Simulation summary

[rev-vdW-DF2] Q³ α-cristobalite SiO2(101) surface (4.9 SiOH nm⁻²), band of the skeletal bend at Mo bonded to five C and O (mixed with the skeletal bend at C bonded to Mo and O; 2 modes per cell) at the reacting site after the step Mo(CO)6 → Mo(CO)5* + CO, 1.6 nm² supercell (remark: not checked against measurements; the product may have lower forms): infrared band strength per cell for out-of-plane polarisation = 13 km/mol